Relaxed structures from a DFT study of the reaction MoHCp(CO)3* + O* → MoH(cyclo[CCHCHCHCH])(CO)3* + OH* on Mo(110) precovered with 11.4 O per nm²

They can include metastable forms and reference structures, such as a clean host or a free molecule. Learned potentials proposed many of the starting structures, and made any amorphous part.

A slab (Mo100O20), relaxed in rev-vdW-DF2 with the first 50 atoms held:
120
Lattice="13.6343 0 0 -4.5448 12.8545 0 0 0 25" pbc="T T F"
Mo 0 0 6
Mo 2.727 0 6
Mo 5.454 0 6
Mo 8.181 0 6
Mo 10.907 0 6
Mo -0.909 2.571 6
Mo 1.818 2.571 6
Mo 4.545 2.571 6
Mo 7.272 2.571 6
Mo 9.998 2.571 6
Mo -1.818 5.142 6
Mo 0.909 5.142 6
Mo 3.636 5.142 6
Mo 6.363 5.142 6
Mo 9.089 5.142 6
Mo -2.727 7.713 6
Mo 0 7.713 6
Mo 2.727 7.713 6
Mo 5.454 7.713 6
Mo 8.181 7.713 6
Mo -3.636 10.284 6
Mo -0.909 10.284 6
Mo 1.818 10.284 6
Mo 4.545 10.284 6
Mo 7.272 10.284 6
Mo 0.909 1.286 8.226
Mo 3.636 1.286 8.226
Mo 6.363 1.286 8.226
Mo 9.089 1.286 8.226
Mo 11.816 1.286 8.226
Mo 0 3.856 8.226
Mo 2.727 3.856 8.226
Mo 5.454 3.856 8.226
Mo 8.181 3.856 8.226
Mo 10.907 3.856 8.226
Mo -0.909 6.427 8.226
Mo 1.818 6.427 8.226
Mo 4.545 6.427 8.226
Mo 7.272 6.427 8.226
Mo 9.999 6.427 8.226
Mo -1.818 8.998 8.226
Mo 0.909 8.998 8.226
Mo 3.636 8.998 8.226
Mo 6.363 8.998 8.226
Mo 9.089 8.998 8.226
Mo -2.727 11.569 8.226
Mo 0 11.569 8.226
Mo 2.727 11.569 8.226
Mo 5.454 11.569 8.226
Mo 8.181 11.569 8.226
Mo 1.865 2.56 10.45
Mo 4.567 2.596 10.397
Mo 0.943 5.125 10.42
Mo 3.641 5.153 10.422
Mo 10.913 7.638 10.431
Mo 2.718 7.728 10.44
Mo -3.614 10.23 10.449
Mo -1.769 12.829 10.436
Mo 5.468 0.006 10.454
Mo 8.191 0.004 10.457
Mo -0.852 2.523 10.474
Mo 10.031 2.541 10.465
Mo 7.28 2.566 10.473
Mo -1.775 5.079 10.46
Mo 6.365 5.136 10.476
Mo 9.1 5.104 10.462
Mo 0.026 7.685 10.49
Mo 5.45 7.718 10.469
Mo 8.179 7.683 10.465
Mo -0.863 10.254 10.487
Mo 1.795 10.286 10.516
Mo 4.537 10.301 10.468
Mo 7.279 10.269 10.471
Mo -4.49 12.818 10.478
Mo 6.393 12.837 10.473
Mo 1.092 1.024 12.642
Mo 3.734 1.479 12.613
Mo 2.786 3.909 12.554
Mo 1.927 6.441 12.614
Mo 4.601 6.51 12.643
Mo -1.824 8.629 12.644
Mo -2.643 11.215 12.637
Mo 11.951 1.161 12.724
Mo 9.196 1.263 12.715
Mo 6.4 1.436 12.664
Mo 0.148 3.665 12.655
Mo 11.035 3.72 12.717
Mo 8.297 3.847 12.711
Mo 5.466 3.97 12.674
Mo -0.747 6.155 12.7
Mo 10.098 6.263 12.693
Mo 7.366 6.41 12.722
Mo 9.143 8.856 12.714
Mo 6.429 8.986 12.72
Mo 3.652 9.076 12.674
Mo 8.282 11.446 12.733
Mo 5.527 11.546 12.723
Mo 2.765 11.693 12.703
Mo -0.043 11.866 12.758
Mo 0.696 9.219 13.063
O 2.752 0.041 13.666
O -1.051 10.268 13.697
O 2.169 8.098 13.762
O 13.338 0.237 13.877
O 10.505 0.325 13.905
O 7.678 0.486 13.874
O 12.468 2.811 13.873
O 9.598 2.901 13.907
O 6.785 3.031 13.854
O 11.47 5.347 13.882
O 8.663 5.468 13.917
O 5.869 5.564 13.864
O -0.433 7.768 13.887
O 10.428 7.881 13.906
O 7.717 8.025 13.92
O 4.945 8.097 13.854
O 9.588 10.474 13.911
O 6.835 10.6 13.913
O 4.056 10.704 13.878
O 1.309 10.943 13.916
